First-principles data

compound	case	functional	remark	O 1s core-level binding energy shift relative to the O average in the defect-free film [eV]
low-density a-InGaZnO4 model with ρ = 5.53 g·cm⁻³	O atom (neighbours Ga at 1.87 Å (which has 4 O), Zn at 2.02 Å (4 O), In at 2.24 Å (6 O), In at 2.50 Å (5 O); 3.08 Å from the defect) at interstitial H (charge -1; as H on metal; nearest metals Zn at 1.8 Å, In at 1.9 Å, Ga at 2.6 Å, Zn at 2.7 Å and Ga at 3.4 Å)	HSE06 ΔSCF on r²SCAN geometries	not checked against measurements; a learned potential made the glass; usually not the lowest form at this charge; without the cell's charged background, about 0.2 eV higher per unit of positive charge	0.00